With GGA-PBEsol, we obtain for PaNpO6 (space group Fm-3m, cubic) a net magnetization of 0.00 μB/atom.